Calculated properties

At the EAM (force field) level, Ta2W4Mo (R-3m, no. 166) (under uniaxial strain of +1.6% in the [0001] direction, other dimensions fixed) shows a softest optical mode frequency at q = 0 (negative if unstable) of 113.7 1/cm.